Calculated properties

ordered PtS1.25Te0.75 (Pm, no. 6), neutral V_S (site 5 of 5), 24-atom cell by r2SCAN → density of states within about 0.4 eV of the Fermi level 0.288 states/eV per atom
Y6Zn5Sn (Immm, no. 71) by HSE06 → density of states within about 0.4 eV of the Fermi level 0.547 states/eV per atom
CoPt3Cu4 (C2, no. 5) by HSE06 → density of states within about 0.4 eV of the Fermi level 0.265 states/eV per atom, spin polarisation near the Fermi level -18.22 %, largest spin moment on one atom 2.515 μB
Ca2PdAu (P4/mmm, no. 123) by r2SCAN → density of states within about 0.4 eV of the Fermi level 0.438 states/eV per atom
IrCo2Al4 (R-3m, no. 166), neutral N_i, 28-atom cell by PBEsol → density of states within about 0.4 eV of the Fermi level 0.582 states/eV per atom
Nb8RhCo2Sb4 (I-42m, no. 121), neutral V_Sb, 30-atom cell by OFR2 → density of states within about 0.4 eV of the Fermi level 0.854 states/eV per atom
KV5S8 (C2/m, no. 12), neutral Vac_V (site 3 of 3), 28-atom cell by optB88-vdW → density of states within about 0.4 eV of the Fermi level 0.677 states/eV per atom, spin polarisation near the Fermi level 51.27 %, net spin moment of the cell 13.15 μB, largest spin moment on one atom 1.670 μB
BaScIrO6 (P312, no. 149), neutral V_O, 27-atom cell by LDA → density of states within about 0.4 eV of the Fermi level 0.508 states/eV per atom, spin polarisation near the Fermi level 15.26 %, net spin moment of the cell 5.878 μB, largest spin moment on one atom 1.283 μB
V3S2, Ti_V (13-fold site) in a sheet, 16.7% Ti by r2SCAN → density of states within about 0.4 eV of the Fermi level 0.666 states/eV per atom
ZrNbGe2Sb2 (P4mm), neutral Nb-on-Zr antisite, 24-atom cell by r2SCAN → density of states within about 0.4 eV of the Fermi level 0.288 states/eV per atom
La2ZrRh4Sb3 (P-4m2, no. 115), neutral Zr_Rh (site 3 of 3), 30-atom cell by HISS → density of states within about 0.4 eV of the Fermi level 0.547 states/eV per atom
A15 Mo3Ir by PBEsol → density of states within about 0.4 eV of the Fermi level 1.077 states/eV per atom
Ru2CoNi3Al6 (P3m1, no. 156) by HISS → density of states within about 0.4 eV of the Fermi level 0.339 states/eV per atom
LaCu4Ga6 (P-6m2, no. 187), neutral La_Cu (8-fold site), 33-atom cell by HSE06 → density of states within about 0.4 eV of the Fermi level 0.261 states/eV per atom
Sn2Pt3S2Se8 (P3m1, no. 156), P_S (next to 3 Pt), 1 in 6 by r²SCAN+D3(BJ) → density of states within about 0.4 eV of the Fermi level 0.125 states/eV per atom
Ti2MoCr3 (P4/mmm, no. 123) by BEEF-vdW → density of states within about 0.4 eV of the Fermi level 1.389 states/eV per atom
Ti2InN (P63/mmc), Ca substituting for In, 1 in 8 by AM05 → density of states within about 0.4 eV of the Fermi level 0.596 states/eV per atom
Nb2Co5Ir (I4/mmm, no. 139) by HSE06 → density of states within about 0.4 eV of the Fermi level 0.384 states/eV per atom, energy of mixing from NbIr3 and NbCo3 in the Pm-3m structure 17.70 meV/atom
Li2Sc2Ti3RuO12 (P1) by PBEsol → density of states within about 0.4 eV of the Fermi level 0.192 states/eV per atom, spin polarisation near the Fermi level -83.75 %, largest spin moment on one atom 1.353 μB
Sc2PdCu (Fm-3m, no. 225), neutral V_Sc, 32-atom cell by HSE12 → density of states within about 0.4 eV of the Fermi level 0.505 states/eV per atom
Zr4NbAu3 (P4/mmm, no. 123) by r2SCAN → density of states within about 0.4 eV of the Fermi level 1.046 states/eV per atom
Sn4BiTe5 (R-3m) by vdW-DF-cx → density of states within about 0.4 eV of the Fermi level 0.445 states/eV per atom
HfCoGe (P-62c) by HSE06 → density of states within about 0.4 eV of the Fermi level 0.285 states/eV per atom
La2PtZn3Ga4 (P-4m2, no. 115), neutral Ga_i, 30-atom cell by HSE06 → density of states within about 0.4 eV of the Fermi level 0.277 states/eV per atom
Ba6Pt2PdAu (R3, no. 146) by optPBE-vdW → density of states within about 0.4 eV of the Fermi level 0.622 states/eV per atom
Ca3Pt7Al2 (C2/m), neutral Ca vacancy (16-fold site), 36-atom cell by OFR2 (remark: doubtful: a label or description may not fit the structure that was computed) → density of states within about 0.4 eV of the Fermi level 0.448 states/eV per atom
SrPtPd2As (C2/m, no. 12), Mg_Sr, 1 in 6 by HISS → density of states within about 0.4 eV of the Fermi level 0.339 states/eV per atom
Nb6CN2 (P312, no. 149), As_N (site 2 of 2), 1 in 6 by r²SCAN+rVV10 → density of states within about 0.4 eV of the Fermi level 0.390 states/eV per atom
ditantalum silicide (Ta2Si) (I4/mcm, no. 140) by MS-B86bl → density of states within about 0.4 eV of the Fermi level 0.577 states/eV per atom
Ta4WCr (P4/mmm, no. 123), neutral V_Cr, 24-atom cell by PBEsol → density of states within about 0.4 eV of the Fermi level 1.006 states/eV per atom
CsPd2F5 (C2/m, no. 12) by r2SCAN → density of states within about 0.4 eV of the Fermi level 0.495 states/eV per atom
Zr3Cr8Al (P3m1, no. 156), neutral V_Zr (next to 12 Cr and 4 Zr), 36-atom cell by r2SCAN → density of states within about 0.4 eV of the Fermi level 1.042 states/eV per atom